Calculated properties

HSE06 (partly with r2SCAN force constants) + T-matrix and Boltzmann transport predicts that a La_C center in C (space group Fd-3m) (q = +1, defect density 1×10²⁰ cm⁻³, without phonon-carrier scattering) (remark: the same calculation in r2SCAN missed its lab check on dopants that give free carriers; from a small supercell, whose images affect the defect strongly) has an average phonon-defect scattering rate at 4 THz due to the mass difference only of 9.3 ns⁻¹, an average phonon-defect scattering rate at 6 THz due to the mass difference only of 240 ns⁻¹, an average phonon-defect scattering rate at 8 THz due to the mass difference only of 710 ns⁻¹, an average phonon-defect scattering rate at 12 THz due to the mass difference only of 96 ns⁻¹, an average phonon-defect scattering rate at 16 THz due to the mass difference only of 59 ns⁻¹ and an average phonon-defect scattering rate at 24 THz due to the mass difference only of 75 ns⁻¹.
transition-state theory on optB88-vdW//r2SCAN+rVV10 (no better than guessing on published processes) gives the initial uptake of (cyclopentadienyl)tris(dimethylamido)hafnium after the inhibitor pivalic acid (100 Pa; a full layer wherever it stays) on clean Cu(111) surface versus an a-SiO2 surface with 4.1 OH groups per nm² (P_prec = 10 Pa) (remark: r2SCAN+rVV10 missed its lab check on sticking probabilities; first steps on ideal surfaces, not a film's selectivity; one patch of a glass that a learned potential made; the slab has a lower form; this approach missed its lab check on selectivity; uptake on Cu(111) is rough; uptake on SiO2 may be too low) a log10 of the uptake rate ratio of Cu(111) to SiO2 at 150 °C of -15.7 and a log10 of the uptake rate ratio of Cu(111) to SiO2 at 250 °C of -1.4.
r2SCAN meta-GGA gives an O atom (bonded to 2 In and 2 Zn; 3.75 Å from the defect) at an O vacancy (charge 0; the missing O was bonded to 2 In, 1 Ga and 1 Zn; nearest metals In at 1.6 Å, In at 2.0 Å, Zn at 2.5 Å, Ga at 2.8 Å and Zn at 3.6 Å) in a-InGaZnO (In:Ga:Zn = 5:1:3) (remark: not checked against measurements; a learned potential made the glass; with the core hole its sign may differ) an initial-state O 1s core-level binding energy shift relative to the O average in the defect-free film of 0.33 eV and a ΔE_B(O 1s, initial state) with respect to the same site in the defect-free cell of 0.01 eV.
ωB97M-V//ωB97X-D3(BJ) gives the gas-phase dissociation GaMe2(NiPr2)⁻ → GaMe2 + NiPr2⁻ (remark: not checked against measurements; the ion is at best metastable) a dissociation energy at 0 K of 2.37 eV.
ωB97M-V//ωB97X-D3(BJ) predicts that the dissociation of an isolated WF3Cl3 molecule into WF3Cl2 and Cl⁻ upon capture of a free electron (remark: not checked against measurements) has a thermochemical onset at 0 K of -1.14 eV.
RPBE gives C at the coincidence-site interface formed by Ru(0001) and wurtzite-type AlN(000-1) with N termination (Γ = 1/0.76 atoms/nm², 4:3 interface supercell, twisted by 30°, AlN lattice strained 0.5% and 0.5%) (remark: not checked against measurements; an idealized interface, with no sites tried inside the AlN) a minimum segregation energy over all sites, relative to an interstitial site in bulk Ru (negative if bound) of -0.58 eV.
r2SCAN+rVV10//rev-vdW-DF2 predicts that HN(CH3)2 adsorbed on Si-terminated tetragonal WSi2(112) (remark: the same calculation in rev-vdW-DF2 missed its lab check) has a chemisorption or physisorption energy (negative if bound) of -1.62 eV and an E_form (ref. CH4(g), NH3(g), H2(g)) of 0.49 eV.
DD-PBE0 on HSE06 geometries gives an As_O center in monoclinic HfO2 (space group P21/c) (0 charge state, spin-1/2, at the O site with 3 Hf neighbors at an average distance of 2.08 Å, near-C1 symmetry) (remark: this charge is never the stable one) a total spin population on the As atoms of 0.57 electrons, a total spin population on the Hf atoms of 0.11 electrons and a total spin population on the O atoms of 0.32 electrons.
HSE06 hybrid DFT gives a Ru_Mo center in 2H-MoS2 (each chemical potential set to the energy per atom of the pure element) (remark: a lower state may be missing; a hybrid suits this metal reservoir poorly; not checked against measurements) a formation energy E_f of the defect with charge -1 for a Fermi level at the top of the valence band of 3.98 eV.
detailed balance with unit sticking on rev-vdW-DF2 gives AlH2(acac) on Ru(0001) (acac: acetylacetonate) (remark: this method missed its lab check on binding energies) a log₁₀ of the desorption rate coefficient in s⁻¹ at 200 °C of -18.0, a log₁₀ of the desorption rate coefficient in s⁻¹ at 300 °C of -11.7 and a log₁₀ of the desorption rate coefficient in s⁻¹ at 400 °C of -7.3.
BEEF-vdW on rescaled rev-vdW-DF2 geometries predicts that Si in place of one Rh atom 4.0 Å below the Rh(110) surface (remark: the same calculation in rev-vdW-DF2 missed its lab check on pure metals) has an E_sub (Si replacing Rh, solid Si and Rh as references) of -1.39 eV and a segregation energy ΔE_seg referenced to a like site 5.2 Å beneath the surface (negative values favour this site) of -0.04 eV.
PBE0-D3(BJ) on r2SCAN+rVV10 geometries gives the reaction Si-C + H2O → Si-OH + H-C of one molecule with one Si-C bond in hydrogenated amorphous silicon carbonitride (a-SiCN:H, 39 at.% H, Si36N22C28H54 cell) (min. found across such bonds) (remark: the same calculation in r2SCAN+rVV10 missed its lab check on reaction energies; the glass is a bond-switching model) an overall reaction energy from the free gas molecule and guest-free glass to the product (negative if downhill) of -2.03 eV.
rev-vdW-DF2 predicts that Mo in place of one Ni atom 4.2 Å below the Al/Ni-terminated NiAl(110) surface (remark: this method missed its lab check on pure metals) has a reaction energy for substituting Mo for Ni, consuming solid Mo and forming ferromagnetic solid Ni of 1.75 eV.
LDA on r2SCAN geometries gives the extrinsic (extra-plane) stacking fault on (0001) in InAs (indium arsenide) (space group P63mc) an electron potential-energy step across the fault, towards the cation face of -0.016 eV.
r2SCAN meta-GGA gives the H_i–H_i center in ordered Hf0.5Zr0.5O2 (space group Pc) (-2 charge state, polar o-phase, Hf and Zr ordered on alternate (001) planes) (remark: such values missed their lab check, which had only other elements) a Zr 3d binding energy shift relative to defect-free bulk in the initial-state approximation (single atom 1.6 Å from the defect centre) of -0.38 eV and a Zr 3d binding energy shift relative to defect-free bulk in the initial-state approximation (single atom 1.9 Å from the defect centre) of -0.08 eV.
r2SCAN+rVV10 predicts that the etch step HBr(g) → Br (on 1 Si) + H (on 1 N) (HBr splitting its H-Br bond, starting over Si and N) on bare β-Si3N4(0001) (1.50 nm² cell) (remark: the surface is metastable, as it has a lower form) has a zero-point correction to the adsorption energy before reaction of 0.07 eV and a zero-point energy correction to the reaction energy, from separated reactants to product of 0.18 eV.
r2SCAN+rVV10 predicts that the reaction AsH2* + H* → AsH* + H2(g) (elimination from an adsorbed fragment; the group's H leaves with the other site's H) at two bonded surface atoms (Si-AsH2 and Si-H) on otherwise hydrogen-covered (110) surface of silicon (1.25 nm² supercell) (remark: the path's product lies well above the lowest) has an outward dipole moment change Δμ per cell after the reaction step, relative to the surface before it, excluding any gas-phase product of -0.05 e Å.
PBEsol on r2SCAN+rVV10 geometries gives a shorted capacitor of polar (Pca21) Hf0.5Zr0.5O2 (111) between Ru(0001) electrodes (6 cation planes thick, ordered alloy, hcp Ru strained to fit the film, abrupt single-domain model, polarization counted from cubic fluorite, with 1/2 O removed and 1/2 N added for each outermost cation at its top interface, polarized away from the top interface) (remark: not checked against measurements; includes any change in the interface's reconstruction) an energy change from the stoichiometric interface (relative to O2 and N2 at 0 K, uncorrected) of 2.11 eV per O replaced.
r2SCAN meta-GGA gives rhombohedral InGaZnO4 (R3m) with Hf substituting for 11.1% of the Ga (1.4×10²¹ dopants per cm³) (non-SOC calculation, crystal with distinct Ga and Zn layers, ordered array of charge-neutral dopants, undoped lattice constants from r2SCAN) (remark: the same calculation in HSE06 missed its lab check) a c-axis optical effective mass of the undoped host at the same electron density in the rigid-band approximation of 0.519 mₑ and an optical effective mass perpendicular to the c axis (undoped host, rigid bands, same electron concentration) of 0.444 mₑ.
ωB97X-D3(BJ) gives gaseous RuF4 a molecular dipole moment of 0.00 D.
LAK ΔSCF on r2SCAN geometries predicts that an O atom (neighbours Zn at 1.90 Å (which has 4 O), Zn at 1.93 Å (4 O), In at 2.14 Å (5 O)) in a-InGaZnO (In:Ga:Zn = 1:1:2) (quenched structure 5, no defects) (remark: not checked against measurements; a learned potential made the glass) has an O 1s BE shift vs. mean O BE of the defect-free film of -0.97 eV.
ωB97M-V without VV10//ωB97X-D3(BJ) gives gaseous TaF4(NCO) (name: tetrafluoro(isocyanato)tantalum) (remark: not checked against measurements) a rotationally averaged electronic polarisability in the static limit of 9.40 Å^3.
PBEsol + dilute-defect thermodynamics predicts that Pd2Si (palladium silicide) (space group P-62m) (0.2 at.% Pd-rich) (remark: the same calculation in r2SCAN missed its lab check on diffusion in compounds; may not be converged with the cell's size; the crystal distorts easily, so it may depend on the cell) has a total effective activation energy Q_c for diffusion parallel to the c axis by the Pd antisite/vacancy defect pair at 300 °C, sum of formation and migration terms of 0.72 eV.
RPBE on r2SCAN geometries gives Ag substituting for W at the (112) coherent twin boundary in W (space group Im-3m) (remark: not checked against measurements) a segregation energy at the site closest to the fault plane (negative = bound) of -0.238 eV and an E_seg at the most stable site near the fault, negative for binding of -0.544 eV.